Al1 Ga1 P1 Sb1 (Cm); DFT-r2SCAN; average volume per atom 24.5 Å3/atom
SnZnSSe (P3m1); r2SCAN+rVV10; theoretical E_gap 1.12 eV
Co2 Fe2 Ge1 (R-3m); DFT-PBEsol; ΔH_f -0.14 eV per atom
Ag1 Cs4 Cu3 O4 (Fmm2); DFT-r2SCAN; bulk elastic modulus 27 GPa
Cd3 Mg1 Se3 Te1 (P3m1), (11-20) slab, 4.4 Å thick; HISS; CBM depth below vacuum 3.23 eV
Li4ZnN2 (R-3m), (11-20) surface, 3.6 Å film; DFT (LDA); IP 3.15 eV
Ca5 Cu2 In1 (Fmmm), neutral indium vacancy, 32-atom simulation cell, with respect to the elemental phases; r2SCAN+SOC (remark: doubtful: it includes the strain energy of another functional's geometry); defect formation energy 2.04 eV
Au2 Pt7 (P-31m), (0001) slab, 13.7 Å thick; DFT-PBEsol; surface energy γ 1.75 J m-2
orthorhombic iron disilicide; DFT-r2SCAN; ΔH_f -0.29 eV per atom; vs measured: formation enthalpy -19.4 kcal/mol, or -0.28 eV/atom (β-lebeauite, 298 K)
Ag3 Co2 Cu1 (P3m1), (11-20) slab, 4.0 Å thick; DFT-PBEsol; net magnetic moment μ 0.61 μ_B/atom
cadmium selenide (Fm-3m), substitutional ruthenium impurity at the cadmium site, with 3.7% ruthenium; B1WC (remark: doubtful); theoretical largest eigenvalue gap in the neighborhood of the Fermi level 0.244 eV; theoretical E_gap (HOMO-LUMO) 0.244 eV; vs measured: undoped CdSe (P63mc): band gap 1.7 eV (bulk)
Al5 As3 Ga2 P4 (R3m), substitutional silicon impurity at the phosphorus site (site 3 of 4), 1 out of 16; DFT-PBEsol; ΔE_sub 2.36 eV